Compound  Space group  System  Method  Remark  Result
180° ferroelectric domain wall lying in the (11-20) plane of wurtzite Al0.750Lu0.250N  -  armchair IDB, one random alloy configuration, 240 sites  r2SCAN+rVV10  -  lattice constant a (of a single domain) 3.255 Å; lattice constant c (of a single domain) 5.099 Å
W  Im-3m  Nb solute substituting for W at the 71° mixed dislocation with Burgers vector 1/2⟨111⟩, slip vector 1/2⟨111⟩ on (110), line sense along ⟨111⟩, one defect per 8.2 Å of dislocation length  RPBE on PBEsol geometries  the same calculation in r2SCAN missed its lab check  binding energy to the dislocation (positive if they attract) 0.31 eV
ZrO2:(La,Ta) in the polar Pca2₁ phase, on 6.25% and 6.25% of cation sites respectively  -  (001) thin film, in-plane biaxial strain -2%, one Zr28La2Ta2O64 quasirandom supercell, homogeneous ferroelectric switching along the polar/spacer layer-exchange path  DFT (r2SCAN)  not checked against measurements  switching barrier 31.5 meV per formula unit; energy of the reversed state relative to the start, with the dopants left in place -3.8 meV per formula unit; spontaneous polarization (half the charge switched along c) 56.2 μC/cm²
non-polar orthorhombic (Pbcn) HfO2 with N on 3.12% of the anion sites and compensating vacancies on 1.56% of the O sites  -  Hf32O61N2 cell, energetically most favorable orientation of this phase when held to the polar phase's (111) plane at +2% equibiaxial strain  DFT (r2SCAN)  not checked against measurements  energy relative to the polar Pca21 film 29.4 meV per formula unit
normal Hf-O bond in the near-interface region of HfO2 on Si(001)  -  1.7 Å into the amorphous HfO2 from interface 1, the upper (001) face of Si against HfO2, total charge 0, reaction: among the atoms of Hf-O + HF, a step that breaks Si-O, O-Hf, O-H and Hf-F and forms Si-F, O-H and O-Hf  HISS  one path at one site in one model; a more direct path may be much lower; not checked against measurements  forward barrier 2.61 eV; reverse barrier 1.09 eV
GeS2 in the amorphous state  -  reaction Ge-S + H2S → Ge-SH + H-S of one molecule with one Ge-S bond, a single typical 2.22 Å bond between the attacked Ge (bound to 4 S) and the leaving S (bound to 2 Ge, bond angle 106°)  r2SCAN+rVV10  this method missed its lab check on reaction energies; a learned potential made the glass  reaction energy (from the free gas and the empty glass, negative if favourable) 0.16 eV
gaseous TeH(iPr)  -  name: hydrido(isopropyl)tellurium  binary-encounter-Bethe (BEB) theory on G0W0 levels//ωB97X-D3(BJ)  not checked against measurements  electron-impact ionization rate coefficient (Maxwellian electrons, kT = 2 eV) 9.2e-16 m³/s; electron-impact ionization rate coefficient (Maxwellian electrons, kT = 3 eV) 5.5e-15 m³/s; electron-impact ionization rate coefficient (Maxwellian electrons, kT = 5 eV) 2.8e-14 m³/s; electron-impact ionization rate coefficient (Maxwellian electrons, kT = 10 eV) 1.2e-13 m³/s
initially bare monoclinic WO3(001), after replacing 2.8 O per nm² by 2 Cl each  -  1.08 nm² cell  RPBE//r2SCAN+rVV10  -  shift of the vacuum level from the unmodified surface (against the potential deep in the slab) 0.42 eV
protonolysis reaction Co(CH2CHCH2)(CO)3 + (CH3)2NNH2 → Co(CH3N(CH3)NH)(CO)3 + CH3CHCH2 in the gas phase  -  -  ωB97X-D3(BJ)  -  activation entropy at 298 K and 1 bar (from separated reactants, singlet path) -189.2 J/(mol K); zero-point contribution to the activation enthalpy (from separated reactants, singlet path) -10.0 kJ/mol
wurtzite GaN  -  (Cd_Ga–Ga_i) defect complex, lowest formation energy configuration for each q  DFT (r2SCAN)  not checked against measurements  lowest principal value of the elastic dipole (positive if it expands the crystal) (charge 0) 21.7 eV; middle principal value of the elastic dipole (positive if it expands the crystal) (charge 0) 27.1 eV; highest principal value of the elastic dipole (positive if it expands the crystal) (charge 0) 46.2 eV
aqueous cleavage of the Si-O bond of Si(OH)2-O in the ring Si(OH)2O(SiH2O)4 (a cluster model of SiO2) by HF with H3PO4  -  microsolvated by 3 additional H2O, c(preassociated etchant) = 1 mol/L, associative path  ωB97M-V/SMD//B3LYP-D4  this method missed its lab check; the change with temperature is unreliable  Gibbs energy barrier at 80 °C (largest rise from the reactants or any minimum reached first) 56.4 kJ/mol; log10 of the Eyring rate per bond in s⁻¹ (80 °C, 1 mol/L of preassociated etchant) 4.5; Gibbs energy barrier at 160 °C (largest rise from the reactants or any minimum reached first) 74.0 kJ/mol; log10 of the Eyring rate per bond in s⁻¹ (160 °C, 1 mol/L of preassociated etchant) 4.0
a free-standing (011) film of 8 cation layers cut from polar orthorhombic (Pca21) Hf0.5Zr0.5O2  -  polar axis c, Hf and Zr in alternate planes, with 1 × (NH2⁻ added on the positive face and H⁺ added on the negative face) per 37 Å² cell  r2SCAN+rVV10  not checked against measurements; the bare film is only metastable; sensitive to the arrangement of H  change in ionisation energy from the bare film (from the bulk band edge, mean of both faces) 0.37 eV
orthorhombic Pca2₁ Hf0.5Zr0.5O2  -  (101) film, εxx = εyy = +1%, single SQS cell (Hf16Zr16O64)  r2SCAN+rVV10  -  mean polar displacement of the anions from their fluorite sites 0.278 Å; mean in-plane stress (positive if tensile) 3.6 GPa
corundum (Al2O3)  -  (La_Al–La_Al) defect complex, charge -1, spin 1/2, about C1 symmetry, nucleus: O with 4 Al at 1.87 to 2.04 Å, 3.04 Å from the atom with the most spin  r2SCAN on HSE06 geometries  in a test radical the isotropic part was over 25% off the all-electron value  isotropic ¹⁷O hyperfine coupling a -19.5 MHz; axial ¹⁷O hyperfine coupling b (A∥ = a + 2b) -0.87 MHz
amorphous In-Ga oxide (In:Ga = 1:2)  -  Ga atom (bonded to 5 O; to 4 O without the defect; 3.73 Å from the defect) at an O vacancy (charge +2; the missing O was bonded to 3 Ga; nearest metals Ga at 2.0 Å, Ga at 2.1 Å, Ga at 2.2 Å, In at 3.2 Å and Ga at 3.7 Å)  DFT (r2SCAN)  such values missed their lab check; a learned potential made the glass; includes a lasting rearrangement of the glass  quadrupole coupling C_Q of ⁷¹Ga 23.3 MHz; field-gradient asymmetry η 0.71
low-cristobalite SiO2(101) carrying 4.9 single (Q³) SiOH groups per 100 Å²  -  reaction Ge-O-H* + TiCl4 → Ge-O-TiCl3* + HCl (next cycle's ligand exchange; following O-H* + GeCl4 → O-GeCl3* + HCl and then O-GeCl3* + H2O → O-GeCl2(OH)* + HCl and then O-GeCl2(OH)* + H2O → O-GeCl(OH)2* + HCl and then O-GeCl(OH)2* + H2O → O-Ge(OH)3* + HCl; the grafted Ge is bonded to one O of the surface), computational cell spanning 1.63 nm^2  HSE06-D3(BJ)//r2SCAN+rVV10 with a ωB97M-V cluster correction  r2SCAN+rVV10 missed its lab check on barriers  activation barrier (from the adsorbed state) 0.90 eV; transition-state energy (relative to the separated reactants) 0.00 eV; reverse barrier (from the adsorbed products) 0.92 eV; overall barrier (largest rise from any state to a later one, desorption included) 0.90 eV